thallium thorium fluoride (Tl3ThF7) (space group Cmcm) by DFT (r2SCAN) -> avg. Bader vol. (Tl) 27.8 Å³, avg. Bader vol. (Th) 16.2 Å³, avg. Bader vol. (F) 13.8 Å³
VMnRu intermetallic (space group I4mm) by DFT (r2SCAN) -> avg. Bader vol. (V) 10.3 Å³, avg. Bader vol. (Mn) 12.5 Å³, avg. Bader vol. (Ru) 18.1 Å³
YRhAu2 intermetallic (space group I-4m2) by DFT (r2SCAN) -> avg. Bader vol. (Y) 13.2 Å³, avg. Bader vol. (Rh) 18.8 Å³, avg. Bader vol. (Au) 20.7 Å³
VNiRuIr intermetallic (space group Pmmm) by DFT (r2SCAN) -> avg. Bader vol. (V) 8.7 Å³, avg. Bader vol. (Ni) 10.7 Å³, avg. Bader vol. (Ru) 14.6 Å³, avg. Bader vol. (Ir) 17.0 Å³
scandium copper germanide (Sc3CuGe3) (space group C2/m) by DFT (r2SCAN) -> avg. Bader vol. (Sc) 11.9 Å³, avg. Bader vol. (Cu) 15.7 Å³, avg. Bader vol. (Ge) 24.6 Å³
TiFeCo2 (space group P4/mmm) by DFT (r2SCAN) -> avg. Bader vol. (Ti) 9.4 Å³, avg. Bader vol. (Fe) 11.9 Å³, avg. Bader vol. (Co) 14.0 Å³
strontium manganese molybdenum nitride (Sr2MnMoN4) (space group Pmmn) by DFT (r2SCAN) -> avg. Bader vol. (Sr) 17.7 Å³, avg. Bader vol. (Mn) 13.4 Å³, avg. Bader vol. (Mo) 12.3 Å³, avg. Bader vol. (N) 16.5 Å³
actinium iridium sulfide (Ac4Ir2S) (space group R-3m) by r²SCAN+rVV10 -> avg. Bader vol. (Ac) 31.6 Å³, avg. Bader vol. (Ir) 34.7 Å³, avg. Bader vol. (S) 32.3 Å³
Eu3SiO6 (space group Cmc21) by DFT (r2SCAN) -> avg. Bader vol. (Eu) 16.2 Å³, avg. Bader vol. (Si) 2.9 Å³, avg. Bader vol. (O) 15.2 Å³
8H hexagonal BaMnO3 by r²SCAN+U -> avg. Bader vol. (Ba) 21.9 Å³, avg. Bader vol. (Mn) 6.6 Å³, avg. Bader vol. (O) 12.4 Å³
BaCu intermetallic (space group P63/mmc) by r²SCAN+rVV10 -> avg. Bader vol. (Ba) 45.6 Å³, avg. Bader vol. (Cu) 24.0 Å³
C10H7Br2NO2 (space group P-1) by r²SCAN+rVV10 -> avg. Bader vol. (C) 9.2 Å³, avg. Bader vol. (H) 6.2 Å³, avg. Bader vol. (O) 16.0 Å³, avg. Bader vol. (N) 14.2 Å³, avg. Bader vol. (Br) 34.1 Å³